DFT results

Formula & Symmetry & lab value & Theory & Result \\
\hline
NaBaPaO4 & Imma & - & r²SCAN shifted to the HSE06 gap & threshold energy for direct absorption of 1 per micrometer 5.27 eV; theoretical absorption edge offset above Eg 0.42 eV; threshold energy for direct absorption of 10 per micrometer 5.69 eV; α_dir(589 nm) 0.00 per μm; limiting efficiency of a 0.5-micrometre-thick solar cell based on the direct absorption spectrum 0.0 % \\
Ca8PdPt5 & I-4 & - & DFT (r2SCAN) & principal component of the electric field gradient at the palladium site -3.43 ×10²¹ V/m²; Pd quadrupolar asymmetry parameter ηQ 0.00; absolute value of eQV_zz/h at the palladium nucleus 54.7 MHz; highest zero-field quadrupole resonance frequency of the Pd nuclei 16.4 MHz \\
Nb3CuAl3Si2 & P-62m & - & DFT (r2SCAN) & theoretical band gap Eg 0.00 eV \\
Ti2Ge & P63/mmc & - & DFT (r2SCAN) & number of electrons in occupied 3d states per Ti atom 3.0; band center ε_3d − EF of occupied Ti states -1.59 eV; number of electrons in occupied 4s states per Ge atom 1.4; band center ε_4s − EF of occupied Ge states -9.42 eV; number of electrons in occupied 4p states per Ge atom 3.2; band center ε_4p − EF of occupied Ge states -3.39 eV \\
TiVGaC & P-6m2 & - & DFT (r2SCAN) & density of states at the Fermi energy 0.46 per eV per atom \\
Pd8SbTe2 & C2/m & - & DFT (r2SCAN) & avg. Bader vol. (Pd) 16.4 Å3; avg. Bader vol. (Sb) 17.4 Å3; avg. Bader vol. (Te) 20.4 Å3 \\
RuSe2 & Pnnm & RuSe2 (Pa-3): formation enthalpy -175.3 kJ/mol (298.15 K, weighted average of second- and third-law evaluations, selenium vapour pressure) & DFT (r2SCAN) & E_form -0.51 eV/atom \\
Sc4Ni2RuGa & R-3m & - & DFT (r2SCAN) & density of states at the Fermi energy 0.50 per eV per atom \\
PdTi4S8 & C2/m & - & DFT (r2SCAN) & mean Bader effective charge QB of Pd 0.42 e; mean Bader effective charge QB of Ti 1.81 e; mean Bader effective charge QB of S -0.96 e \\
ThRuGa2 & P21/m & - & DFT (r2SCAN) & 6d-projected local density of states at the Fermi level per eV per thorium atom 0.43; 5f-projected local density of states at the Fermi level per eV per thorium atom 0.17; 4d-projected local density of states at the Fermi level per eV per ruthenium atom 0.42; 4s-projected local density of states at the Fermi level per eV per gallium atom 0.053; 4p-projected local density of states at the Fermi level per eV per gallium atom 0.19 \\
NaVI4 & P-1 & - & r²SCAN+U+rVV10 & site-resolved magnetic moment (V) 2.07 Bohr magnetons \\
CaCr2Al9 & P6/mmm & - & DFT (r2SCAN) & E_form -0.09 eV/atom \\